| compound | space group | functional | result |
|---|---|---|---|
| Sr2FeO2(BO3) | #62 | r²SCAN | largest local moment 3.78 μB; μ_0M_s 0.00 T; energy advantage of parallel spin alignment over the best alternative arrangement -207 meV per magnetic atom |
| Tl2Au4S3 | Pmmn | HSE | magnetic moment 0.00 μB per atom |
| Ba4CoO5 | #129 | r²SCAN | volume per atom 18.8 Å3/atom |
| TlCaZrF7 | #63 | r²SCAN | theoretical density 4.76 g/cc; decomposition energy (negative if stable) 2 meV/atom; E_coh 5.32 eV per atom |
| CsGaI4 | #82 | r²SCAN+rVV10 | volume per atom 43.2 Å3/atom |
| TlAg2AsSe4 | I-42m | r²SCAN+rVV10 | volume per atom 25.9 Å3/atom |
| Cs2K3NaP2 | #187 | r²SCAN | theoretical density 2.64 g/cc; decomposition energy (negative if stable) 50 meV/atom; E_coh 1.80 eV per atom |
| LaUSi2Te6 | #13 | GGA-PBE | theoretical density 5.09 g/cc; decomposition energy (negative if stable) 107 meV/atom; E_coh 3.96 eV per atom; total DOS at the Fermi energy 0.31 per eV per atom |